Calculated properties

* AlN (F-43m, no. 216), tellurium replacing nitrogen at the intrinsic stacking fault on the (111) plane, charge +1: r2SCAN (VASP) (remark: not checked against measurements; uncertain by about 0.02 eV from the potential step across the fault) dopant segregation energy at the site closest to the fault plane, taken from the side of the polar fault with the lower dopant energy, negative values meaning segregation is favored 0.617 eV, dopant segregation energy at the most favorable site near the fault, taken from the side of the polar fault with the lower dopant energy, negative values meaning segregation is favored -0.250 eV
* V_O–2F complex near the Si4O5N2/Si(001) interface, 0.6 Å into the Si from interface 2: hybrid DFT (HSE06) (remark: one site in one model; a metastable level; a nearby site is lower; a lower state of another sort isn't counted; this method missed its lab check) (+2/+1) charge transition level above the Si VBM 0.03 eV